Calculated properties

At the GGA-PBEsol level, Ga6MgZr (Cm, #8) (remark: doubtful) shows an energy relative to the P4/mmm ordering of -2.073 meV/atom. At the optB88-vdW level, Zr3RuZn2 (I4/mmm) (I4/mmm order with 67% unlike pairs) (remark: doubtful: it includes the strain energy of another functional's geometry) shows an energy relative to the P4/mmm ordering of 45.99 meV/atom. According to TM, La2SbSe (Imma, #74) (remark: doubtful: it includes the strain energy of another functional's geometry) has an energy relative to the P4/mmm ordering of -6.644 meV/atom. According to WC, Co3GaAl2 (I4/mmm) (I4/mmm order with 67% unlike pairs) (remark: doubtful: it includes the strain energy of another functional's geometry) has an energy relative to the P4/mmm ordering of 2.393 meV/atom. According to PET-OMat-S (machine-learned potential), ScZr3Cu4 (I4/mmm) (I4/mmm order with 42% unlike pairs) has an energy relative to the P4/mmm ordering of 3.971 meV/atom. At the r2SCAN-L level, ordered In0.5Ga0.5Se (Imma, #74) (remark: doubtful: it includes the strain energy of another functional's geometry) shows an energy relative to the P4/mmm ordering of -9.995 meV/atom. According to PBEsol+D3, BaCa3Se4 (Imma) (remark: doubtful: it includes the strain energy of another functional's geometry) has an energy relative to the P4/mmm ordering of -5.103 meV/atom. At the r2SCAN-L level, Al3NbRu4 (I41/amd, #141) (remark: doubtful: it includes the strain energy of another functional's geometry) shows an energy relative to the P4/mmm ordering of 4.173 meV/atom. According to r²SCAN, Ag2AlLaPb (I4mm, #107) (I4mm site ordering, fraction of unlike pairs = 100%) (remark: doubtful) has an energy relative to the P4/mmm ordering of -24.03 meV/atom. According to PET-OMat-S (machine-learned potential), InGaAs2 (R-3m) has an energy relative to the P4/mmm ordering of -31.60 meV/atom. At the WC level, CuRu2Ti3 (I4/mmm, #139) (I4/mmm site ordering, fraction of unlike pairs = 67%) (remark: doubtful: it includes the strain energy of another functional's geometry) shows an energy relative to the P4/mmm ordering of 19.47 meV/atom. According to SG4, AgHfZr (I4mm, #107) (remark: doubtful: it includes the strain energy of another functional's geometry) has an energy relative to the P4/mmm ordering of -1.432 meV/atom. At the BEEF-vdW level, CoNi9Pd2 (I4/mmm, #139) (I4/mmm site ordering, fraction of unlike pairs = 67%) (remark: doubtful: it includes the strain energy of another functional's geometry) shows an energy relative to the P4/mmm ordering of 7.727 meV/atom. At the r²SCAN level, RuRh2In3 (I4/mmm) (I4/mmm order with 67% unlike pairs) shows an energy relative to the P4/mmm ordering of -7.931 meV/atom. At the vdW-DF2 level, ZrNbZn6 (Cmmm) (Cmmm order) (remark: doubtful: it includes the strain energy of another functional's geometry) shows an energy relative to the P4/mmm ordering of -0.335 meV/atom. At the MS-B86bl level, NbPt6Zn (Amm2, #38) (remark: doubtful: it includes the strain energy of another functional's geometry) shows an energy relative to the P4/mmm ordering of 4.260 meV/atom.